Computed values

BaPbSn2O6 (No. 123), (001) biaxial strain, ε = +1.6%; PBE; electron band mass: 0.19 m₀